Computed values

SiO₂(101) (α-cristobalite, 4.9 single silanols/nm²), band of the O-H stretch of hydrogen-bonded OH bonded to Si (2 modes per cell) at the reacting site before the step Hf-O-H* + ZnEt2 → Hf-O-ZnEt* + C2H6 (earlier: HfCl4 binds at O-H and loses Cl as HCl, then H2O replaces the grafted group's Cl with OH, releasing HCl (three times)), simulation cell of 1.6 nm²
functional: r2SCAN+rVV10
remark: such values missed their lab check in r2SCAN+rVV10
ω_harm (lowest mode of the band): 3331 1/cm
highest harmonic normal-mode frequency within the band: 3359 1/cm
harmonic infrared absorption frequency for surface-normal polarisation: 3355 1/cm
harmonic vibrational frequency (E ∥ surface): 3336 1/cm